Computed values

We ran DFT (r2SCAN) on an O atom (bonded to 3 In and 1 Zn; 3.04 Å from the defect) at an O vacancy holding two H (charge 0; as two H on metals; the missing O was bonded to 2 In and 1 Zn; nearest metals In at 2.0 Å, Zn at 2.1 Å, In at 2.1 Å, Zn at 3.6 Å and Zn at 3.6 Å) in amorphous InGaZnO4 of low density (5.53 g/cm³) (remark: such values missed their lab check; a learned potential made the glass) and found that its quadrupole coupling C_Q of ¹⁷O is -1.51 MHz and its field-gradient asymmetry η is 0.23.
We ran transition-state theory on HSE06-D3(BJ)//r2SCAN+rVV10 on the reaction [C2H3O2]* + Mo(NtBu)2(NMe2)2 → NMe2* + [C2H3O2]Mo(NtBu)2(NMe2) (Mo(NtBu)2(NMe2)2 = bis(tert-butylimido)bis(dimethylamido)molybdenum) at a full inhibitor layer of acetic acid (bound by AcOH + OH* → C2H3O2* + H2O; 3.4 per nm²), less one molecule per cell, on a-SiO₂ with a surface OH coverage of 4.1 per nm² (1.45 nm² surface unit cell, gas-phase pressure of 10 Pa) (remark: not checked against measurements; an unconfirmed saddle; one patch of a glass that a learned potential made; the separated products may be too high; the slab has a lower form; with estimated vibrations) and found that its log10 of the net rate per site in s⁻¹, ignoring competing reactions (150 °C) is -5.0, its log10 of the net rate per site in s⁻¹, ignoring competing reactions (250 °C) is -4.7 and its log10 of the net rate per site in s⁻¹, ignoring competing reactions (350 °C) is -4.5.